First-principles data

Compound	Space group	Theory	Average partial charge on magnesium by Bader partitioning [e]	Average partial charge on zirconium by Bader partitioning [e]	Average partial charge on selenium by Bader partitioning [e]
MgZr4Se8	C2/m	DFT-r2SCAN	1.68	1.92	-1.17